Relaxed structures from a DFT study of Sc on Al's site at the threading screw (c-type) dislocation in AlN (P63mc)

They can include metastable forms and reference structures, such as a clean host or a free molecule. Learned potentials proposed many of the starting structures, and made any amorphous part.

The defect in the dipole's cell (Al335N336Sc), relaxed in r2SCAN:
672
Lattice="17.0646 -18.8737 2.4891 20.2065 18.8737 -2.4891 0 0 9.9566" pbc="T T T"
N 26.642 11.684 -1.418
N 17.378 11.669 -1.336
N 15.842 14.325 -1.333
N 20.457 11.693 -1.21
N 23.55 11.695 -1.237
N 18.904 14.407 -1.112
N 22.001 14.405 -1.057
Al 14.233 9.878 -1.022
Al 26.671 9.883 -0.872
Al 15.804 7.217 -0.822
Al 17.353 9.881 -0.768
Al 15.798 12.538 -0.835
N 20.439 17.112 -0.811
Al 25.119 7.192 -0.74
Al 20.453 9.889 -0.655
Al 23.56 9.89 -0.69
Al 25.115 12.58 -0.677
Al 17.352 4.501 -0.552
Al 18.903 7.188 -0.645
Al 22.01 7.191 -0.617
Al 18.896 12.587 -0.631
Al 22.004 12.587 -0.579
Al 20.459 4.496 -0.459
Al 23.577 4.494 -0.509
Al 17.332 15.281 -0.538
Al 20.445 15.282 -0.402
Al 18.91 1.808 -0.223
Al 22.026 1.807 -0.208
N 4.91 4.506 -0.111
N 31.138 1.858 -0.029
Al 23.532 -0.882 0.13
Al 1.789 0.886 0.078
Al 4.889 0.884 0.084
Al 35.939 0.885 0.116
N 7.978 4.611 0.095
Al 14.125 -0.922 0.203
Al 7.934 0.927 0.248
Al 32.732 0.926 0.223
N 9.332 2.07 0.17
N 32.827 4.521 0.205
N 27.933 -2.109 0.332
Al 26.563 -0.915 0.354
N 9.598 7.2 0.404
Al 15.772 -3.577 0.499
Al 25.087 -3.599 0.547
Al 6.449 3.594 0.478
N 11.155 9.883 0.548
N 11.067 -4.497 0.601
N 11.159 4.497 0.589
N 29.78 -4.523 0.68
Al 29.67 -1.476 0.727
Al 11.063 1.497 0.672
N 29.704 4.508 0.682
Al 12.668 -3.525 0.826
Al 7.977 6.344 0.808
N 12.71 7.196 0.762
Al 26.599 -6.361 0.904
Al 31.304 3.533 0.888
Al 9.446 3.767 0.881
N 28.189 7.195 0.885
N 14.26 9.889 0.879
Al 28.078 -3.803 1.004
N 12.874 1.956 1.041
N 26.633 9.88 1.027
N 7.975 -4.484 1.055
N 31.477 -1.949 1.054
N 14.284 4.548 1.099
N 26.621 4.488 1.137
N 15.819 7.204 1.078
N 17.363 9.894 1.131
N 15.809 12.59 1.061
Al 11.131 -6.281 1.18
N 9.557 -1.737 1.22
Al 11.118 6.297 1.168
N 25.084 7.19 1.156
N 20.45 9.895 1.246
N 23.541 9.897 1.21
N 25.089 12.598 1.225
Al 9.573 -8.986 1.32
Al 29.744 -6.316 1.275
N 4.896 -4.474 1.342
N 28.2 1.739 1.315
N 17.35 4.47 1.348
Al 29.781 6.284 1.283
N 18.904 7.18 1.256
N 21.996 7.185 1.285
Al 12.674 8.99 1.32
N 18.903 12.608 1.269
N 21.995 12.604 1.321
N 20.447 4.471 1.443
N 23.545 4.477 1.394
N 17.35 15.318 1.358
Al 9.562 -3.618 1.511
N 6.423 -1.773 1.524
Al 28.222 8.985 1.468
Al 14.226 11.679 1.472
N 20.446 15.307 1.497
Al 8.014 -6.298 1.551
Al 31.33 -3.665 1.598
N 34.388 -1.738 1.599
N 15.774 1.746 1.584
N 25.072 1.776 1.591
Al 28.207 3.62 1.592
Al 12.705 3.676 1.56
Al 14.238 6.339 1.577
Al 26.663 6.301 1.645
Al 15.79 9 1.621
N 3.341 -1.767 1.661
N 18.886 1.767 1.678
N 21.992 1.769 1.693
Al 25.105 8.986 1.72
Al 17.342 11.684 1.743
Al 26.65 11.654 1.665
Al 15.78 14.373 1.723
Al 17.338 6.293 1.816
Al 18.895 8.987 1.8
Al 22 8.99 1.836
Al 23.551 11.686 1.84
Al 6.463 -3.608 1.913
Al 15.776 3.604 1.918
Al 20.448 6.292 1.917
Al 23.555 6.296 1.868
Al 20.444 11.689 1.867
N 17.308 -0.931 1.998
N 20.431 -0.924 1.994
N 23.533 -0.931 2.035
N 1.789 0.928 1.979
N 4.894 0.931 1.99
N 35.937 0.938 2.011
Al 25.11 3.613 1.978
Al 18.88 14.388 1.964
Al 21.995 14.382 2.02
Al 3.351 -3.598 2.069
N 14.1 -0.977 2.123
N 7.941 0.941 2.112
N 32.725 0.998 2.147
Al 18.888 3.599 2.082
Al 21.999 3.601 2.1
Al 7.877 -0.886 2.221
N 26.567 -0.929 2.214
Al 32.762 -0.93 2.202
Al 10.668 -0.72 2.201
Al 14.14 0.945 2.191
N 18.864 -14.374 2.325
N 18.876 -3.61 2.268
N 21.991 -3.612 2.292
Al 4.885 -0.91 2.33
Al 29.322 0.728 2.292
Al 17.321 0.909 2.342
Al 26.529 0.9 2.301
Al 20.432 17.074 2.263
N 15.74 -14.368 2.413
N 20.432 -6.294 2.447
N 15.756 -3.616 2.394
Al 1.787 -0.907 2.365
Al 35.941 -0.904 2.353
Al 20.436 0.91 2.38
Al 23.532 0.911 2.377
N 10.97 0.996 2.432
N 6.469 3.62 2.384
N 17.315 -11.684 2.51
N 20.425 -11.679 2.483
N 18.875 -8.987 2.521
N 17.322 -6.296 2.496
N 23.547 -6.304 2.548
N 25.103 -3.622 2.452
N 29.595 -0.989 2.493
N 23.522 -11.65 2.606
N 15.768 -8.995 2.632
N 21.981 -8.979 2.557
N 14.201 -11.667 2.688
N 25.099 -9.001 2.741
N 14.21 -6.335 2.693
N 12.639 -3.679 2.731
Al 15.746 -1.767 2.734
Al 18.874 -1.78 2.674
Al 21.98 -1.782 2.697
Al 3.344 1.782 2.667
N 9.551 3.694 2.741
N 8.023 6.323 2.708
Al 20.415 -15.296 2.849
N 26.647 -6.331 2.804
Al 25.058 -1.787 2.836
Al 6.428 1.784 2.771
Al 34.383 1.776 2.759
N 31.285 3.7 2.787
Al 17.31 -15.293 2.864
N 12.642 -8.986 2.885
Al 20.431 -4.478 2.923
N 28.183 -3.7 2.861
Al 14.204 -15.29 3.029
Al 18.873 -12.596 3.029
N 11.074 -11.671 2.993
Al 17.331 -4.476 2.973
Al 23.531 -4.486 3.015
Al 9.489 1.848 3.045
Al 4.903 4.483 2.964
Al 15.772 -12.592 3.129
Al 21.967 -12.589 3.079
Al 17.333 -9.896 3.144
Al 20.426 -9.888 3.109
Al 18.883 -7.183 3.075
Al 21.976 -7.179 3.106
N 11.084 -6.297 3.081
Al 28.14 -1.846 3.134
N 11.159 6.274 3.069
Al 23.512 -9.875 3.228
N 9.533 -8.984 3.218
Al 15.792 -7.2 3.196
N 29.781 -6.291 3.175
Al 14.244 -4.535 3.179
Al 7.974 4.519 3.227
Al 32.893 4.548 3.239
N 29.736 6.306 3.187
N 12.71 8.968 3.22
Al 14.231 -9.883 3.324
Al 25.068 -7.205 3.289
Al 26.597 -4.53 3.315
Al 12.728 -1.956 3.317
Al 12.67 -12.576 3.373
N 9.421 -3.723 3.38
Al 31.388 1.977 3.363
N 28.191 8.995 3.369
N 14.264 11.669 3.37
Al 26.633 -9.884 3.479
Al 12.679 -7.197 3.478
N 7.954 -6.327 3.451
N 31.317 -3.545 3.504
N 12.673 3.522 3.458
N 28.071 3.727 3.463
N 14.252 6.269 3.471
N 26.609 6.334 3.546
Al 9.565 7.187 3.475
N 15.811 8.973 3.519
Al 11.122 -9.891 3.623
Al 28.188 -7.196 3.591
N 25.08 8.999 3.621
Al 11.124 9.881 3.628
N 17.369 11.675 3.639
N 26.633 11.674 3.566
N 15.839 14.365 3.607
Al 11.1 -4.509 3.667
Al 11.074 4.492 3.686
Al 29.751 4.513 3.748
N 17.352 6.266 3.714
N 18.908 8.974 3.699
N 21.997 8.986 3.737
N 23.545 11.702 3.741
Al 9.566 -7.204 3.837
Al 29.719 -4.505 3.768
N 6.424 -3.575 3.822
N 10.962 -1.375 3.798
N 15.791 3.561 3.809
N 20.448 6.272 3.817
N 23.536 6.28 3.771
N 20.453 11.694 3.768
N 29.625 1.39 3.889
N 25.075 3.58 3.889
Al 12.664 7.185 3.851
N 18.903 14.404 3.867
N 22.002 14.408 3.922
N 3.334 -3.57 3.969
N 18.891 3.572 3.98
N 21.987 3.572 4
Al 28.217 7.207 3.953
Al 14.228 9.878 3.958
N 7.899 -0.869 4.068
N 32.801 -0.841 4.12
N 14.133 0.866 4.106
Al 26.661 9.88 4.11
Al 15.793 12.565 4.129
Al 7.963 -4.592 4.17
Al 9.284 -2.054 4.205
N 4.874 -0.877 4.23
N 35.948 -0.868 4.249
N 17.317 0.877 4.235
N 26.546 0.872 4.152
Al 14.202 4.485 4.153
Al 15.779 7.188 4.155
Al 25.092 7.222 4.24
Al 17.342 9.879 4.207
N 20.451 17.112 4.165
Al 31.234 -1.821 4.328
N 1.786 -0.876 4.264
N 20.434 0.88 4.279
N 23.525 0.877 4.278
Al 12.47 1.766 4.264
Al 27.934 2.054 4.286
Al 26.614 4.596 4.251
Al 18.889 7.186 4.331
Al 20.445 9.89 4.323
Al 23.55 9.9 4.289
Al 18.893 12.585 4.347
Al 25.113 12.585 4.301
Al 4.895 -4.501 4.42
Al 17.319 4.492 4.423
Al 21.996 7.196 4.363
Al 22.001 12.59 4.4
Al 17.335 15.28 4.444
Al 20.438 4.497 4.519
Al 23.542 4.505 4.472
N 15.812 -1.822 4.629
N 18.902 -1.809 4.573
N 22.016 -1.809 4.6
Al 34.357 -1.79 4.643
N 3.377 1.81 4.567
Al 15.715 1.802 4.604
Al 20.447 15.282 4.575
N 20.422 -15.262 4.75
Al 3.337 -1.806 4.745
Al 6.425 -1.808 4.66
N 25.144 -1.815 4.74
N 6.513 1.807 4.673
Al 18.869 1.807 4.748
Al 25.069 1.816 4.726
N 34.463 1.842 4.652
N 17.308 -15.257 4.764
N 20.448 -4.497 4.824
Al 21.983 1.809 4.776
N 14.191 -15.245 4.923
N 18.876 -12.576 4.929
N 17.338 -4.503 4.872
N 23.568 -4.503 4.919
N 9.696 1.853 4.902
N 4.937 4.497 4.867
N 15.761 -12.568 5.028
N 21.984 -12.572 4.98
N 17.331 -9.892 5.043
N 20.437 -9.883 5.01
N 18.888 -7.192 4.976
N 21.998 -7.188 5.007
N 28.329 -1.832 5.019
N 23.542 -9.879 5.126
N 15.792 -7.221 5.094
N 14.27 -4.61 5.075
Al 17.355 -0.882 5.071
Al 20.451 -0.882 5.072
Al 23.561 -0.877 5.123
Al 1.816 0.887 5.057
Al 4.929 0.88 5.074
Al 35.997 0.891 5.086
N 8.057 4.511 5.117
N 32.931 4.651 5.133
Al 17.301 -17.088 5.165
N 14.212 -9.868 5.222
N 25.107 -7.209 5.186
N 26.672 -4.528 5.203
N 12.915 -2.07 5.15
Al 14.311 -0.926 5.229
Al 26.726 -0.904 5.236
Al 8.124 0.921 5.177
N 31.608 2.14 5.18
N 12.652 -12.523 5.262
Al 18.895 -3.576 5.347
Al 32.97 0.959 5.274
Al 18.87 -14.394 5.402
N 26.667 -9.894 5.378
N 12.65 -7.199 5.38
Al 21.997 -3.579 5.369
N 9.611 7.187 5.372
Al 15.77 -14.39 5.492
N 11.091 -9.881 5.523
N 28.233 -7.209 5.489
Al 20.438 -6.276 5.525
Al 15.797 -3.593 5.46
Al 25.095 -3.585 5.544
Al 6.475 3.577 5.473
N 11.157 9.872 5.527
Al 17.333 -11.693 5.588
Al 20.425 -11.688 5.561
Al 18.885 -8.984 5.598
Al 21.977 -8.978 5.638
Al 17.344 -6.283 5.57
Al 23.538 -6.283 5.629
N 11.088 -4.496 5.566
Al 11.183 -1.498 5.65
N 11.18 4.494 5.58
Al 23.512 -11.675 5.693
Al 15.799 -8.997 5.712
N 9.537 -7.194 5.738
N 29.8 -4.512 5.66
Al 29.884 1.646 5.718
N 29.742 4.496 5.651
N 12.707 7.183 5.748
Al 14.237 -11.666 5.76
Al 25.08 -8.995 5.819
Al 14.27 -6.344 5.786
Al 9.579 3.523 5.803
Al 8.017 6.288 5.779
Al 26.636 -6.309 5.875
Al 12.801 -3.767 5.861
Al 28.187 -3.564 5.878
Al 31.483 3.81 5.935
N 28.19 7.209 5.855
N 14.262 9.874 5.856
Al 12.679 -8.989 5.963
N 9.372 -1.956 6.017
N 14.272 4.481 6.035
N 26.644 9.903 6.01
N 15.838 12.548 6.029
Al 11.126 -11.674 6.079
Al 11.129 -6.297 6.145
N 7.962 -4.547 6.075
N 28.018 1.974 6.093
N 15.813 7.183 6.051
N 25.08 7.215 6.141
N 17.368 9.875 6.106
N 31.356 -1.79 6.225
N 12.689 1.735 6.201
N 26.61 4.561 6.156
Al 11.115 6.277 6.159
Al 29.782 6.303 6.25
N 18.906 7.176 6.232
N 20.454 9.893 6.225
N 23.543 9.907 6.19
N 18.912 12.6 6.249
N 25.101 12.61 6.201
Al 9.574 -8.987 6.295
Al 29.738 -6.294 6.261
N 4.895 -4.467 6.321
N 17.351 4.473 6.326
N 21.998 7.185 6.264
Al 12.676 8.978 6.298
N 22.003 12.607 6.3
N 20.452 4.471 6.421
N 23.547 4.474 6.372
Al 28.229 8.999 6.447
Al 14.239 11.663 6.439
N 17.369 15.305 6.351
Al 9.541 -3.676 6.537
N 34.418 -1.757 6.544
N 15.823 1.773 6.508
Al 12.684 3.615 6.491
Al 14.233 6.295 6.531
N 20.461 15.307 6.474
Al 8.009 -6.337 6.553
Al 31.321 -3.637 6.553
N 3.357 -1.763 6.646
N 6.471 -1.745 6.557
N 25.122 1.75 6.623
Al 28.182 3.688 6.628
Al 26.659 6.349 6.648
Al 15.79 8.983 6.594
Al 26.674 11.689 6.643
N 18.905 1.769 6.65
N 22.011 1.767 6.677
Al 25.108 9.008 6.703
Al 17.357 11.659 6.72
Al 15.829 14.303 6.72
Sc 29.618 -0.864 6.812
Al 17.34 6.292 6.794
Al 23.559 6.298 6.847
Al 18.901 8.979 6.778
Al 22.005 8.992 6.814
Al 20.453 11.686 6.846
Al 23.561 11.695 6.818
Al 6.469 -3.602 6.892
Al 15.783 3.608 6.896
Al 20.451 6.29 6.896
Al 18.9 14.381 6.943
N 17.354 -0.93 6.976
N 20.462 -0.924 6.973
N 23.589 -0.929 7.019
N 1.817 0.928 6.958
N 4.939 0.932 6.969
N 35.988 0.94 6.99
Al 25.119 3.611 6.959
Al 22.009 14.384 6.998
N 17.332 -17.055 7.063
Al 3.355 -3.595 7.051
N 14.306 -0.941 7.094
N 8.148 0.977 7.098
N 32.953 0.957 7.124
Al 18.895 3.6 7.057
Al 22.007 3.6 7.082
N 18.893 -3.609 7.248
N 26.827 -0.967 7.171
Al 8.104 -0.945 7.165
Al 32.891 -0.88 7.207
Al 11.578 0.717 7.181
Al 14.369 0.885 7.204
Al 20.453 17.074 7.243
N 18.883 -14.372 7.303
N 22.007 -3.611 7.269
Al 1.802 -0.906 7.344
Al 4.922 -0.908 7.313
Al 35.96 -0.902 7.33
Al 17.36 0.911 7.317
Al 26.758 0.97 7.254
N 15.776 -14.354 7.391
N 20.441 -6.295 7.425
N 15.78 -3.619 7.366
N 25.123 -3.616 7.439
N 11.275 -0.999 7.411
Al 20.457 0.911 7.359
Al 23.572 0.913 7.364
N 29.961 0.981 7.408
N 6.491 3.616 7.368
N 17.329 -11.677 7.488
N 20.439 -11.682 7.462
N 18.884 -8.987 7.499
N 21.992 -8.987 7.537
N 17.333 -6.297 7.471
N 23.554 -6.301 7.529
N 23.546 -11.682 7.589
N 15.781 -8.982 7.611
Al 3.371 1.782 7.643
N 14.233 -11.626 7.66
N 25.103 -9.012 7.716
N 14.226 -6.32 7.686
N 12.696 -3.694 7.72
Al 18.904 -1.78 7.656
Al 22.013 -1.781 7.673
Al 6.5 1.767 7.707
N 9.608 3.677 7.709
N 8.036 6.332 7.671
Al 17.333 -15.29 7.844
Al 20.434 -15.296 7.827
N 26.656 -6.356 7.764
N 28.215 -3.708 7.79
Al 15.818 -1.784 7.755
Al 25.15 -1.763 7.769
Al 34.453 1.79 7.782
N 31.354 3.699 7.789
N 12.648 -8.974 7.864
Al 17.346 -4.481 7.948
Al 20.444 -4.478 7.902
Al 4.915 4.476 7.946
Al 14.241 -15.266 7.989
Al 18.884 -12.595 8.007
N 11.09 -11.656 7.983
N 11.088 -6.272 8.046
Al 23.543 -4.479 7.999
Al 12.757 -1.849 8.026
Al 15.787 -12.579 8.103
Al 21.98 -12.599 8.06
Al 17.341 -9.89 8.123
Al 20.433 -9.89 8.088
Al 18.89 -7.183 8.054
Al 21.983 -7.183 8.084
Al 31.395 1.828 8.059
N 11.163 6.293 8.06
N 29.742 6.281 8.148
Al 23.524 -9.895 8.204
N 9.538 -8.964 8.197
Al 15.804 -7.192 8.183
N 29.779 -6.314 8.162
Al 26.614 -4.564 8.242
Al 14.273 -4.518 8.206
Al 8.002 4.532 8.156
N 12.713 8.977 8.198
Al 14.245 -9.858 8.305
Al 25.072 -7.216 8.26
Al 9.519 1.954 8.294
Al 32.924 4.527 8.273
N 28.196 8.981 8.347
N 14.27 11.663 8.34
Al 12.721 -12.506 8.362
N 7.995 -6.268 8.448
N 31.421 -3.714 8.424
N 9.573 -3.522 8.435
N 12.826 3.72 8.361
N 14.293 6.324 8.432
Al 26.634 -9.899 8.455
Al 12.683 -7.184 8.451
Al 28.092 -2.043 8.493
N 28.225 3.522 8.518
N 26.651 6.277 8.542
Al 9.566 7.189 8.458
N 15.824 8.989 8.495
Al 11.126 -9.873 8.604
Al 28.188 -7.21 8.574
Al 11.146 4.505 8.646
N 25.095 8.983 8.601
Al 11.122 9.873 8.606
Al 11.172 -4.492 8.664
Al 29.769 -4.525 8.734
Al 29.826 4.493 8.744
N 17.367 6.275 8.696
N 23.552 6.271 8.746
N 18.916 8.973 8.679
N 22.004 8.982 8.715
Al 9.583 -7.183 8.828
N 6.454 -3.56 8.783
N 29.802 -1.34 8.79
N 11.285 1.373 8.778
N 15.824 3.574 8.805
N 25.111 3.564 8.849
N 20.46 6.271 8.796
Al 12.681 7.198 8.817
N 3.353 -3.569 8.95
Al 28.236 7.19 8.944
N 18.915 3.572 8.956
N 22.011 3.571 8.98
Al 8.043 -4.484 9.129
N 8.111 -0.865 9.08
N 32.928 -0.851 9.069
N 14.35 0.868 9.051
Al 31.492 -1.987 9.165
Al 9.771 -1.767 9.24
N 1.806 -0.877 9.243
N 4.927 -0.875 9.206
N 35.975 -0.87 9.23
N 17.375 0.878 9.216
N 26.777 0.87 9.166
Al 12.963 2.051 9.186
Al 26.698 4.487 9.211
Al 14.284 4.59 9.152
N 20.467 0.88 9.258
N 23.586 0.877 9.256
Al 28.477 1.754 9.325
Al 4.925 -4.488 9.396
N 3.344 1.811 9.542
Al 6.528 -1.8 9.577
N 18.876 -1.807 9.556
N 21.992 -1.811 9.572
N 6.434 1.823 9.603
Al 15.822 1.808 9.645
Al 25.187 1.805 9.644
N 17.325 -15.256 9.745
N 20.436 -15.261 9.727
Al 3.37 -1.802 9.715
N 15.737 -1.807 9.656
N 25.087 -1.822 9.665
Al 34.406 -1.792 9.652
N 34.351 1.818 9.686
N 20.436 -4.495 9.802
N 14.217 -15.242 9.894
N 18.879 -12.573 9.908
N 17.313 -4.495 9.851
N 23.549 -4.508 9.898
N 12.555 -1.854 9.883
N 15.767 -12.561 10.004
N 21.988 -12.578 9.96
N 17.324 -9.881 10.023
N 20.433 -9.883 9.989
N 18.877 -7.187 9.955
N 21.987 -7.19 9.984
Al 20.435 -0.883 10.049
Al 17.329 -17.088 10.148
N 23.535 -9.887 10.101
N 15.767 -7.191 10.08
N 26.61 -4.631 10.14
N 14.192 -4.512 10.097
Al 17.319 -0.88 10.059
N 14.21 -9.864 10.204
N 25.084 -7.239 10.159
N 12.668 -12.538 10.261
N 12.636 -7.19 10.35
Al 18.88 -3.575 10.325
Al 21.985 -3.579 10.348
Al 18.88 -14.392 10.381
N 26.664 -9.896 10.357
Al 15.782 -14.383 10.466
Al 20.428 -11.689 10.539
N 11.09 -9.881 10.501
N 28.221 -7.219 10.477
Al 20.43 -6.275 10.503
Al 17.334 -11.687 10.566
Al 18.881 -8.981 10.577
Al 21.974 -8.98 10.614
Al 17.333 -6.274 10.553
Al 23.528 -6.289 10.603
Al 14.244 -11.664 10.749
Al 23.516 -11.68 10.663
Al 15.789 -8.98 10.692
N 9.54 -7.189 10.725
Al 25.069 -9.011 10.797
Al 14.229 -6.29 10.758
Al 12.677 -8.98 10.942
Al 11.127 -11.679 11.051
N 17.29 -17.061 12.049
